{"formula": "Ag-In compound AgIn5", "sg": "P4/mmm, no. 123", "case": "(110) slab, thickness t = 6.9 Å", "xc": "DFT-LDA", "remark": "doubtful", "mean density of states in a window of roughly ±0.2 eV centred on EF [states/eV per atom]": 0.343}
{"formula": "Mg3PtPd", "sg": "Cmcm", "xc": "rev-vdW-DF2", "mean density of states in a window of roughly ±0.2 eV centred on EF [states/eV per atom]": 0.360}
{"formula": "V5Ni", "sg": "Cmmm", "case": "(010) surface, 6.0 Å film", "xc": "HSE06 hybrid DFT", "mean density of states in a window of roughly ±0.2 eV centred on EF [states/eV per atom]": 1.193}
{"formula": "scandium hafnium nitride ScHfN2", "sg": "R-3m, no. 166", "case": "(11-20) slab, thickness t = 9.5 Å", "xc": "r²SCAN+SOC", "mean density of states in a window of roughly ±0.2 eV centred on EF [states/eV per atom]": 0.456}